DFT results

Compound & Functional & BaBiO$_{3}$–BaSbO$_{3}$ mixing energy (C2/m endmembers as reference) [meV atom⁻¹] \\
\hline
monoclinic Ba$_{2}$BiSbO$_{6}$ & LDA & -108.6 \\